Simulation summary

| Formula | Space group | System | Functional | Remark | γ$_{surf}$ [J m-2] |
|---|---|---|---|---|---|
| scandium indium aluminum nitride (Sc$_{2}$InAlN$_{4}$) | P4mm, tetragonal | (110) surface plane, 6.7 Å film | PET-OMat-S (machine-learned potential) | - | 0.8 |
| lanthanum oxide (La$_{2}$O) | P4/mmm, tetragonal | (110) surface plane, 5.1 Å film | r²SCAN+SOC | doubtful: it includes the strain energy of another functional's geometry | 0.7 |